Computed values

scalar-relativistic r2SCAN predicts that the Li + Pb system (two neutral atoms in free space) (zero of energy at infinitely separated atoms, lowest electronic state obtained) (remark: not checked against measurements; lacks spin-orbit coupling, which matters here) has an interaction energy (2.2 Å apart) of -1.134 eV.